vdW-DF2 run on 3R-silver indium oxide finished: calculated band gap = 0.1 eV [measured: band gap 1.9 eV (α, delafossite)]
r2SCANh run on triclinic Cs₂In₂Te₆O₁₆ in P-1, single point on the r2SCAN geometry finished: calculated band gap = 4.3 eV
HSEsol run on Zn2MoO4(TeO3) in P21 finished: calculated band gap = 4.8 eV
revPBE+D3 run on Ni2SiO4 in Fd-3m (remark: D3 may have made this false) finished: calculated band gap = 1.3 eV